Simulation summary

r²SCAN gives TaPt5Zn4 (P4/mmm) a colour CIELAB (L*) of 82, a colour CIELAB (a*) of -1, a colour CIELAB (b*) of 6 and a colour CIELAB (C*) of 6.
r²SCAN gives ZrCuZn5 (P4/mmm) a nearest neighbours (Cu–Zn) of 2.45 Å, a nearest neighbours (Zn–Zn) of 2.64 Å and a nearest neighbours (Zr–Zn) of 2.81 Å.